HSE06 hybrid DFT gives the TaCo4Ga3(100) surface (I4/mmm, no. 139) (4.1-Å-thick slab) (remark: doubtful) an E_vac − EF of 4.33 eV.
DFT (PBEsol) predicts that the Y4CuZn2Ga(11-20) surface (R-3m, no. 166) (7.4-Å-thick slab) has an E_vac − EF of 3.63 eV.
SCAN+rVV10 gives the HfNb2Sn(010) surface (P21/m, no. 11) (7.2-Å-thick slab) an E_vac − EF of 3.97 eV.
r2SCAN meta-GGA gives the Mn2CoAl(110) surface (P4mm, no. 99) (8.0-Å-thick slab) an E_vac − EF of 4.48 eV.
DFT (PBEsol) gives the (110) surface of WAs2 (Cmc21) (12.6 Å film) an E_vac − EF of 3.71 eV.
HSE06 hybrid DFT predicts that the PdNiGe(10-10) surface (P-62m, no. 189) (16.1-Å-thick slab) has an E_vac − EF of 4.60 eV.
HSEsol gives the (100) surface of FePt4Ni3 (I4/mmm) (9.5 Å film) an E_vac − EF of 4.79 eV.
DFT (PBEsol) gives the BaIrO3(10-10) surface (P63mc, no. 186) (9.9-Å-thick slab) an E_vac − EF of 2.85 eV.
HSE06 hybrid DFT predicts that the BaZnAl3(100) surface (I-4m2, no. 119) (11.2-Å-thick slab) has an E_vac − EF of 3.47 eV.
DFT-LDA predicts that the RhAsP(010) surface (P21/c, no. 14) (11.8-Å-thick slab) has an E_vac − EF of 5.06 eV.
HSEsol gives the PdAu4Ag4(001) surface (I4/mmm, no. 139) (8.0-Å-thick slab) an E_vac − EF of 4.66 eV.
HSE06 hybrid DFT gives a 2D form of ZrReSe4 (C2/m, no. 12) (2L) an E_vac − EF of 5.62 eV.
v2-sregTM gives the MgLa2(100) surface (Cmcm, no. 63) (5.7-Å-thick slab) an E_vac − EF of 3.02 eV.
DFT (PBEsol) gives the TiW2NbO8(010) surface (Cmm2, no. 35) (10.3-Å-thick slab) an E_vac − EF of 4.31 eV.
r2SCAN+SOC predicts that the Y5AsSb4(100) surface (I4/mmm, no. 139) (8.6-Å-thick slab) has an E_vac − EF of 3.89 eV.
r2SCAN+rVV10+SOC predicts that the CaNi4Sn2(101) surface (I4/mcm, no. 140) (10.9-Å-thick slab) has an E_vac − EF of 4.03 eV.
r2SCAN+SOC predicts that the ZrAu2(100) surface (I4/mmm, no. 139) (5.3-Å-thick slab) has an E_vac − EF of 4.23 eV.
HSE06 hybrid DFT gives the (001) surface of Pt5Cu6Zn (Immm) (5.7 Å film) an E_vac − EF of 5.04 eV.
DFT (PBEsol) gives the NiSn(10-10) surface (P6/mmm, no. 191) (10.6-Å-thick slab) an E_vac − EF of 4.53 eV.
r2SCAN meta-GGA gives the Lu5Ir2(001) surface (C2/c, no. 15) (7.0-Å-thick slab) an E_vac − EF of 3.26 eV.
r2SCAN meta-GGA gives the Mg4La2AuAg(110) surface (Amm2, no. 38) (9.9-Å-thick slab) an E_vac − EF of 3.44 eV.
r2SCAN+D3(BJ) gives a 2D form of HfSnS2Te2 (P2/m, no. 10) (1L) (remark: doubtful) an E_vac − EF of 5.45 eV.
r2SCAN+rVV10 predicts that the Y2Ge5(100) surface (Pmmn, no. 59) (9.7-Å-thick slab) has an E_vac − EF of 4.04 eV.
HSE06 hybrid DFT gives a thin film exposing the (11-20) face of TiAuAl (thickness of about 9 Å, with substitution of the outermost Al by Cd) an E_vac − EF of 4.75 eV.